Calculated properties

Al2 Nb1 Ni8 Rh1 in P4/mmm, Fe_Rh defect, 1/4 substitution | r²SCAN | lattice constant a: 3.615 Å | lattice constant c: 10.63 Å | mean distance from the doped site to its 12 nearest neighbours: 2.575 Å | change in volume per atom: -0.286 %
Br2 Nb1 S2, free-standing 2D crystal | HSE06 | lattice constant a: 6.663 Å | lattice constant b: 11.34 Å | height between the outermost atoms: 4.036 Å
InAlN2 in P3m1 | PBEsol | lattice constant a: 3.307 Å | lattice constant c: 5.449 Å | density: 5.464 g/cm³ | mean distance to the nearest neighbour: 1.953 Å | mean distance from In to its 4 nearest neighbours: 2.115 Å
In2 Ni8 P1 in P4/mmm, Se_P defect, 1/4 substitution | r²SCAN | lattice constant a: 3.679 Å | lattice constant c: 10.10 Å | mean distance from the doped site to its 8 nearest neighbours: 2.308 Å | change in volume per atom: 1.002 %
Ac1 Cd1 O1 P1 in P4/nmm | r²SCAN | lattice constant a: 4.266 Å | lattice constant c: 9.364 Å | density: 7.529 g/cm³ | mean distance to the nearest neighbour: 2.588 Å | mean distance from P to its 4 nearest neighbours: 2.698 Å
BiSb3Te3 in C2/m | rVV10 | lattice constant a: 7.689 Å | lattice constant b: 4.436 Å | lattice constant c: 28.45 Å
C6 Ge1 Si5 Sn2 in R3m | r²SCAN | lattice constant a: 3.298 Å | lattice constant c: 58.59 Å
Cu7 La1 O12 in Im-3 | r²SCAN | lattice constant a: 7.290 Å
Ga3 La2 Rh4 Zn1 in P-4m2, Li_Zn defect, 1/4 substitution | r²SCAN | lattice constant a: 4.315 Å | lattice constant c: 10.06 Å | mean distance from the doped site to its 4 nearest neighbours: 2.575 Å | change in volume per atom: -0.114 %
fct CoPt, Ta_Co defect, 1/16 substitution | PBEsol | lattice constant a: 2.667 Å | lattice constant c: 3.694 Å | mean distance from the doped site to its 12 nearest neighbours: 2.682 Å | change in volume per atom: 1.439 %
RbHgGaF6 in P312 | r²SCAN | lattice constant a: 5.710 Å | lattice constant c: 5.804 Å
Al1 As1 In3 Sb3 in P3m1, Zn_Al defect, 1/4 substitution | r²SCAN | lattice constant a: 4.447 Å | lattice constant c: 14.87 Å | mean distance from the doped site to its 4 nearest neighbours: 2.653 Å | change in volume per atom: -0.560 %